Simulation summary

Compound	System	Functional	Remark	Shortest interfacial H–Ti bond, adsorbate H to surface Ti [Å]	Shortest interfacial H–Al bond, adsorbate H to surface Al [Å]
atomic H adsorbate on the Al termination of Al3Ti(110) after preadsorption of Br to an areal density of 8.6 atoms/nm²	A = 1.4 nm²	rev-vdW-DF2	the surface itself rearranges; the layer rearranges into a lower form than its reference; the layer has a lower arrangement that the search missed; may include a further rebuilding of the surface	1.81	1.84